Simulation summary

An O atom (bonded to 2 In, 1 Ga and 1 Zn; 3.82 Å from the defect) at interstitial H (charge -1; as H on metal; nearest metals Ga at 1.6 Å, In at 2.5 Å, In at 2.5 Å, Zn at 2.6 Å and Ga at 2.6 Å) in low-density a-InGaZnO4 model with ρ = 5.53 g·cm⁻³ was studied in LAK on r²SCAN geometries (remark: such values missed their lab check; a learned potential made the glass; usually not the lowest form at this charge), where its C_Q (e²qQ/h) of ¹⁷O equals -2.67 MHz.